## triclinic VO2F·H2O (No. 1)
r²SCAN+rVV10 results
B0: 34 GPa

## triclinic Ta2WMo2O14 (No. 2)
r²SCAN+rVV10 results
B0: 34 GPa

## BaZr6C3O6 (P-31m)
PBEsol results
B0: 117 GPa

## CrMn7Si2B3 (Pmmn)
r2SCAN results
B0: 163 GPa

## orthorhombic NaPd3Si2 (No. 74)
r2SCAN results
B0: 120 GPa

## tetragonal Mo4TcAs4 (No. 87)
r²SCAN+rVV10 results
B0: 164 GPa

## orthorhombic Li2SnV2O6 (No. 62)
r²SCAN+U results
B0: 123 GPa

## schiavinatoite (NbBO4)
r2SCAN results
B0: 279 GPa

## triclinic Cs2Ga2TeSe3 (No. 1)
r2SCAN results
B0: 13 GPa

## rhombohedral La5Au2Bi3Sb2 (No. 160)
r²SCAN+D4 results
B0: 61 GPa

## Sr4Ti4O11 (Amm2)
r2SCAN results
B0: 163 GPa

## orthorhombic YMoN2 (No. 62)
r2SCAN results
B0: 225 GPa

## YCuO2 (C2/m)
r²SCAN+U results
B0: 93 GPa

## delafossite AgAlO2 (R-3m)
r2SCAN results
B0: 175 GPa

## rhombohedral ZnGe4(AsO4)6 (No. 148)
r²SCAN+rVV10 results
B0: 90 GPa

## orthorhombic TiO2 (No. 60)
r2SCAN results
B0: 224 GPa
measured: TiO2 (phase not stated): bulk modulus = 214 GPa (adiabatic)

## cubic Sr7NdAl4Ta4O24 (No. 215)
r2SCAN results
B0: 191 GPa

## LiSrAs (Pnma)
r²SCAN+rVV10 results
B0: 44 GPa

## Zr2Se (Pnnm)
r²SCAN+rVV10 results
B0: 129 GPa

## orthorhombic MgCd2Se3 (No. 36)
r²SCAN+rVV10 results
B0: 53 GPa

## monoclinic Cr8PaTiSn7As7O48 (No. 5)
r²SCAN+U results
B0: 218 GPa

## tetragonal Ta2Os4IrGeB2 (No. 127)
r2SCAN results
B0: 329 GPa

## Ta2NiCuAl2 (C2/m)
r2SCAN results
B0: 193 GPa

## monoclinic GaClF2 (No. 12)
r²SCAN+rVV10 results
B0: 39 GPa